With r2SCAN ΔSCF on r2SCAN+rVV10 geometries, we obtain for a surface Al atom (bonded to 3 O, and to O of the adsorbate; 0.5 Å above the adsorbate-free surface's top heavy atom) beside reacted EtCOOH (split into C3H5O2 (on Al) and H (on O)) on clean α-Al$_2$O$_3$(0001) (coverage 0.73 × 10¹⁴ cm⁻²) (remark: its calibration, in a metal, may not carry over; other products may be lower) a core-level Al 2p3/2 binding energy (from the vacuum level of the adsorbate-free surface, calibrated to one measured line) of 78.76 eV.
With optB88-vdW on rev-vdW-DF2 geometries, we obtain for an ordered monolayer of the thiol C11H24S (R-SH → RS* + ½ H2, R = undecyl) on bare Ru(0001) (5.29 molecules per nm², 1 per cell) (remark: this kind of calculation missed its lab check; such changes were mostly too negative; noisy by about 0.05 eV) a change in work function on coating of -2.42 eV.
With optB88-vdW//rev-vdW-DF2, we obtain for RhF5 adsorbed on Al/Rh-terminated RhAl(110) (remark: the same calculation in rev-vdW-DF2 missed its lab check on binding energies) a harmonic free energy of adsorption at 10 Pa (200 °C) of -6.30 eV, a harmonic free energy of adsorption at 10 Pa (300 °C) of -6.05 eV and a harmonic free energy of adsorption at 10 Pa (400 °C) of -5.80 eV.
Calculations on HfI4 adsorbed on a full inhibitor layer of ethanol (bound by EtOH + OH* → C2H5O* + H2O; 5.9 per nm²) on OH-terminated amorphous HfO$_2$ (6.7 OH nm⁻²) (simulation cell cross-section 1.19 nm²) with optB88-vdW//r2SCAN+rVV10 (remark: not checked against measurements; one patch of a glass that a learned potential made) yield a molecular adsorption energy (negative if bound) of -0.91 eV.
Calculations on a two-atom system of uncharged Sr and Sb in free space (most stable electronic state found, E = 0 for the dissociated atoms) with scalar-relativistic ωB97M-V (remark: not checked against measurements) yield an interaction energy (0.3 Å apart) of 11333.8 eV, an interaction energy (0.35 Å apart) of 7777.6 eV, an interaction energy (0.4 Å apart) of 5383.3 eV, an interaction energy (0.45 Å apart) of 3821.5 eV, an interaction energy (0.5 Å apart) of 2810.5 eV and an interaction energy (0.6 Å apart) of 1631.4 eV.
With r2SCAN+rVV10, we obtain for a metal–ferroelectric–metal stack (P4mm PbTiO$_3$ (001) film, TiN (001) electrodes, short-circuited) (17 cation planes thick, ending in PbO, rock-salt TiN strained to fit the film, abrupt single-domain model) (remark: not checked against measurements) a lower principal strain of the electrode to fit the film (positive if tensile) of -8.1 % and a higher principal strain of the electrode to fit the film (positive if tensile) of -8.1 %.
Calculations on gaseous GaF3(PMe3) (name: trifluoro(trimethylphosphine)gallium) with binary-encounter-Bethe (BEB) theory on Hartree-Fock orbitals with an ωB97M-V threshold (remark: not checked against measurements) yield a total electron-impact ionization cross section at 12 eV of 0.132 Å², a total electron-impact ionization cross section at 15 eV of 0.507 Å², a total electron-impact ionization cross section at 20 eV of 3.09 Å², a total electron-impact ionization cross section at 30 eV of 8.24 Å², a total electron-impact ionization cross section at 50 eV of 13.5 Å² and a total electron-impact ionization cross section at 70 eV of 15.2 Å².
Calculations on a two-atom system of uncharged S and Cs in free space (unrestricted formalism, lowest electronic state obtained) with scalar-relativistic r2SCAN yield an expectation value of S² (0.25 Å apart) of 4.75, an expectation value of S² (0.3 Å apart) of 2.15, an expectation value of S² (0.35 Å apart) of 3.75, an expectation value of S² (0.4 Å apart) of 0.76, an expectation value of S² (0.45 Å apart) of 0.76 and an expectation value of S² (0.5 Å apart) of 3.76.